{"formula": "interstitially incorporated Mg in amorphous Mo2C", "case": "largest-void insertion with ionic relaxation, mean of the per-site values", "xc": "RPBE on r2SCAN geometries", "remark": "the same calculation in r2SCAN missed its lab check; a learned potential made the glass; single hops understate the barrier to diffusion", "barrier of the easiest single hop [eV]": 1.72, "solution energy at the easiest hop's saddle (against bulk Mg) [eV]": 3.59}
{"formula": "3-atom Mg cluster on bare β-Si3N4(0001)", "case": "unreacted with the surface", "xc": "DFT-PBEsol", "remark": "the same calculation in r2SCAN+rVV10 missed its lab check; an atom lies within the surface; the surface is metastable, as it has a lower form", "energy of the heaped or upright form less the flat-lying form [eV]": 0.77}
{"formula": "solid Cu(C7H11N2)(C6H12) (C7H11N2 has SMILES CC([NH-])=CC1=NCCC1, C6H12 has SMILES C=CC(C)(C)C)", "case": "crystal of discrete molecules, P212121, 4 f.u. per primitive cell", "xc": "r2SCAN-D4//rev-vdW-DF2", "remark": "the same calculation in rev-vdW-DF2 missed its lab check on differences between like compounds", "sublimation enthalpy at 298 K [kJ/mol]": 101.7}
{"formula": "GaF3(01-12) surface at a six-coordinate site", "case": "reaction Ga* + 3 F* + 3 HCOOH(g) → Ga vacancy + Ga(HCOO)3(g) + 3 HF(g) at a top Ga atom (originally bonded to 6 F), simulation cell with a 2.01 nm² cross-section parallel to the surface", "xc": "rev-vdW-DF2//r2SCAN+rVV10", "remark": "r2SCAN+rVV10 missed its lab check on which materials etch", "overall reaction energy per atom removed [eV]": 3.10}
{"formula": "α-cristobalite SiO2(101) with a single-silanol density of 4.9 nm⁻²", "case": "band of the antisymmetric Mo-C stretch of C bonded to Mo and O (mixed with the skeletal bend at C bonded to Mo and O; skeletal bend at Mo bonded to five C and O; 3 modes per cell) at the reacting site after the step Mo(CO)6 → Mo(CO)5* + CO, cell covering 1.6 square nanometres", "xc": "rev-vdW-DF2", "remark": "the product may have lower forms", "mean length of the stretching bonds [Å]": 2.055}
{"formula": "H_i defect in amorphous In-Ga-Mg oxide, cation ratio In:Ga:Mg = 1:1:1", "case": "simulation cell of 154 atoms, sample ID 1, Fermi level at the conduction band bottom, energies vs. ½H2", "xc": "HISS", "remark": "a learned potential made the glass; not checked against measurements", "formation energy at the most stable site (charge -1, counting only the hydride at -1) [eV]": 0.09}
{"formula": "protolytic elimination of HF from PtF6 + CH3OH to form Pt(CH3O)F5 in the gas phase", "xc": "ωB97M-V//ωB97X-D3(BJ)", "remark": "this method missed its lab check on transition metals' reaction enthalpies; a species has a lower, rearranged form; strong spin-orbit coupling is left out", "reaction enthalpy at 298 K [kJ/mol]": -162.6, "Gibbs energy of reaction at 100 °C and 1 bar [kJ/mol]": -163.7, "Gibbs energy of reaction at 200 °C and 1 bar [kJ/mol]": -164.1, "Gibbs energy of reaction at 300 °C and 1 bar [kJ/mol]": -164.9, "Gibbs energy of reaction at 400 °C and 1 bar [kJ/mol]": -165.8}
{"formula": "6-fold site of α-AlF3(01-12)", "case": "ligand transfer F* + AlCl(CH3)2 → CH3* + AlFCl(CH3), which hands CH3 to a top Al atom (originally bonded to 6 F; already with 2 CH3 in place of as many F), simulation cell with a 1.92 nm² cross-section parallel to the surface", "xc": "ωB97M-V//r2SCAN+rVV10", "remark": "r2SCAN+rVV10 missed its lab check on barriers; a higher saddle may lie on the way; a lower path may exist; other bonds change too; the barrier may be largely the molecule's release from another site", "activation barrier (from the adsorbed state) [eV]": 1.11, "transition-state energy (relative to the separated reactants) [eV]": -0.96, "reverse barrier (from an intermediate) [eV]": 0.79, "overall barrier (largest rise from any state to a later one, desorption included) [eV]": 2.70}
{"formula": "Si3H8* → SiH3SiHSiH3* + H* elementary reaction on Si-terminated PtSi ((011) facet, axes b < a < c) with an Si precoverage of 15.8 per nm²", "case": "1.58 nm² of surface per periodic cell", "xc": "rev-vdW-DF2", "remark": "the surface itself rearranges; the search may have missed a lower arrangement of the layer", "Si-H distance in the transition state (breaking bond) [Å]": 1.74, "magnitude of the transition state's imaginary frequency (rigid slab) [cm-1]": 146, "net Bader charge on the adsorbate in the transition state [e]": -0.29, "zero-point correction to the forward barrier [eV]": -0.07}
{"formula": "uncovered monoclinic HfO2(-111)", "case": "reaction ZrCp(NMe2)3 → Zr(C5H5)(NMe2)2* + NMe2* (dissociative adsorption), cell cross-section 1.31 nm² parallel to the surface", "xc": "ωB97M-V//r2SCAN+rVV10", "remark": "r2SCAN+rVV10 missed its lab check on barriers; a more strongly bound state lies off this path", "activation barrier (from the adsorbed state) [eV]": 0.90, "overall barrier (largest rise from any state to a later one) [eV]": 0.90}
{"formula": "indium zinc oxide (amorphous, 1 In per 2 Zn)", "case": "O atom (bonded to 2 In and 2 Zn; 2.96 Å from the defect) at an O vacancy holding two H (charge +2; as one H on metal and a hydroxyl; the missing O was bonded to 2 In and 2 Zn; nearest metals In at 2.1 Å, Zn at 2.1 Å, Zn at 2.4 Å, In at 2.8 Å and Zn at 3.0 Å)", "xc": "LAK on r2SCAN geometries", "remark": "such values missed their lab check; a learned potential made the glass", "quadrupole coupling C_Q of ¹⁷O [MHz]": 0.75}
{"formula": "indium zinc oxide (amorphous, 2 In per 1 Zn)", "case": "O atom (of a hydroxyl; neighbours In at 2.23 Å (which has 5 O), In at 2.25 Å (5 O), In at 2.29 Å (6 O); H at 0.993 Å; 0.99 Å from the defect) at interstitial H (charge +1; as a hydroxyl; nearest metals Zn at 2.3 Å, In at 2.6 Å, In at 2.7 Å, In at 2.8 Å and In at 3.0 Å)", "xc": "DFT-r2SCAN", "remark": "not checked against measurements; a learned potential made the glass; without the cell's charged background, about 0.2 eV higher per unit of positive charge; with the core hole its sign may differ", "initial-state O 1s binding-energy shift (relative to its element's mean in the defect-free film) [eV]": 0.64, "initial-state O 1s binding-energy shift (relative to the same atom without the defect) [eV]": 1.33}
{"formula": "an As dangling bond (backed by two Ga and one As) near the interface of Al2O3 on As-terminated GaAs(001)", "case": "1.2 Å into the GaAs from interface 1, the upper As-terminated (001) face of GaAs against Al2O3, total charge 0, reaction: As-H → bare As + H in a nearby bond", "xc": "DFT-HSE06", "remark": "one path at one site in one model; the bonds that change differ from those named; an end point may not be fully relaxed; the climb out of an intermediate well exceeds this barrier; more than one step, with one saddle converged; not checked against measurements", "forward barrier [eV]": 1.13}
{"formula": "intermediate of the gas-phase ligand exchange MoH2(EtCp)2 + AlH3 → MoH3(EtCp) + AlH2(EtCp)", "case": "spin singlet, original and newly formed bonds coexisting", "xc": "r2SCAN-D4//ωB97X-D3(BJ)", "remark": "not checked against measurements", "enthalpy at 298 K relative to the separated reactants [kJ/mol]": -8.2}
{"formula": "rock-salt MgO", "case": "Zr on the Mg site, charge 0, spin 1, about D4h symmetry, nucleus: O with 6 Mg at 2.10 to 2.11 Å, 3.64 Å from the atom with the most spin, mean of 8 alike", "xc": "r2SCAN on HSE06 geometries", "quadrupole coupling eQVzz/h of ¹⁷O [MHz]": 0.04, "net spin on the atom (in its Voronoi cell) [electrons]": 0.003}
{"formula": "a parallel bilayer of CdI2-type ZnBr2 on ZrSe2 sliding from AbC AbC to AbC BcA stacking", "case": "sites lettered from the bottom, anions in capitals, strained to a common lattice", "xc": "HSE06-D3(BJ) on r2SCAN+rVV10 geometries", "remark": "not checked against measurements", "change in the electrostatic potential step (vacuum above minus below) [mV]": -39.2, "switchable 2D polarization (half the magnitude of the change in the vertical dipole per area) [pC/m]": 0.173}